Simulation summary

[r2SCAN on r2SCAN+rVV10 geometries] a free-standing (-111) film of 6 cation layers cut from monoclinic (P21/c) HfO2, 2×1 cell, bare, doped with 2 La for Hf and 1 O vacancy per 87 Å² cell, dopants in the outermost cation layer (remark: the same calculation in r2SCAN+rVV10 missed its lab check): segregation energy, E(La at site) − E(La at slab centre) = -1.955 eV per La